First-principles data

We ran DFT-r2SCAN on Pd5AuGe in P4/mmm and found that its field gradient Vzz (Au) is 2.61 ×10²¹ V/m², its field gradient's asymmetry (Au) is 0.00, its quadrupole coupling size (Au) is 34.5 MHz and its highest NQR line (Au) is 17.3 MHz.
We ran DFT-r2SCAN on Sc5AuGa4 in No. 123 and found that its field gradient Vzz (Au) is -0.71 ×10²¹ V/m², its field gradient's asymmetry (Au) is 0.00, its quadrupole coupling size (Au) is 9.43 MHz and its highest NQR line (Au) is 4.71 MHz.